Calculated properties

We ran DFT-r2SCAN on a (11-1)-oriented surface of InOsO4 in P2_1/c, no. 14 and found that its WF is 5.95 eV.
We ran r²SCAN+rVV10 on a (0001)-oriented surface of RhTa3S6 in P6_322, no. 182 and found that its WF is 4.75 eV.